Task: estimate the ωB97M-V//r2SCAN+rVV10 with a CCSD(T) cluster correction result for the reaction O-H* + SiMe3(NMe2) → O-SiMe3* + HNMe2 (first ligand exchange) on α-cristobalite SiO2(101) with 4.9 single silanols per nm² (1.63 nm² cell) (remark: not checked against measurements).
Answer: energy of adsorption before reaction, with negative values for bound states -0.98 eV, ΔE_rxn from the separated reactants to the separated products -1.01 eV, reaction energy ΔE, separated reactants → adsorbed products (before desorption) -1.77 eV and desorption energy of the gas-phase product 0.77 eV

Q: What does RPBE//r2SCAN+rVV10 give for the etch step (*Si)2(*SiCl)SiCl + Cl(g) → (*Si)(*SiCl)SiCl2 + *Si• (Cl• breaking the Si-Si back bond) on (2×1) Si(100) with Cl on every dimer atom, one each (periodic surface cell, 1.18 nm² in area) (remark: not checked against measurements; without the halogen atom's spin-orbit coupling)?
A: The energy of adsorption before the reaction step (negative if bound) is -0.12 eV.

Task: estimate the rev-vdW-DF2//r2SCAN+rVV10 result for the reaction SiH4(g) → SiH3* + H* (dissociative adsorption) at two bonded surface atoms (bare Ge and bare Ge) on otherwise H-saturated Si(110) (slab model with a 1.25 nm² lateral cell) (remark: not checked against measurements).
Answer: energy of adsorption before reaction, with negative values for bound states -0.29 eV and reaction energy from separated reactants to product -1.40 eV

Q: What does rev-vdW-DF2//r2SCAN+rVV10 give for the reaction SiHCl3(g) → SiCl3* + H* (dissociative adsorption) at the two atoms of one dimer (bare Ge and bare Ge) on clean Ge(001)-2x1 (slab model with a 2.56 nm² lateral cell) (remark: not checked against measurements)?
A: The energy of adsorption before reaction, with negative values for bound states is -0.41 eV and the reaction energy from separated reactants to product is -1.42 eV.

Task: estimate the HSE06-D3(BJ)//r2SCAN+rVV10 result for the ligand transfer F* + SiCl4 → Cl* + SiFCl3, which hands Cl to a top Hf atom (originally bonded to 5 F and 3 O; already with 1 Cl in place of as many F) on F-terminated m-HfO₂(1̄11) (18.3 F nm⁻²) (periodic surface cell, 1.31 nm² in area) (remark: not checked against measurements; the starting surface has a lower form; the surface is metastable, as it has a lower form).
Answer: energy of adsorption before the reaction step (negative if bound) -0.59 eV, ΔE_rxn (separated reactants → separated products) 1.06 eV, reaction energy before product desorption, relative to the separated reactants 0.13 eV and desorption energy of the volatile product 0.92 eV

Task: estimate the r2SCAN+rVV10 result for the reaction N2(g) → N2* (addition to dangling bonds; one N atom bonds to each site) at two neighbouring atoms of a step's edge (bare C and bare C) on otherwise H-covered 4H-SiC(0001) with bilayer steps (2.62 nm² cell) (remark: not checked against measurements).
Answer: energy of adsorption before reaction, with negative values for bound states -0.12 eV and reaction energy from separated reactants to product 0.69 eV